{"compound": "interface between ZrZn2 and 6H-SiC(000-1)", "method": "r²SCAN", "interface energy [J/m2]": 1.11}
{"compound": "Zr on AlGaN2(0001)", "method": "r²SCAN", "interface energy [J/m2]": -2.70}
{"compound": "interface between lutetium monosilicide and AlGaAs2(110)", "method": "r²SCAN", "interface energy [J/m2]": 0.26}
{"compound": "ZrOs2 on β-Ga2O3(-201)", "method": "r²SCAN", "interface energy [J/m2]": -1.06}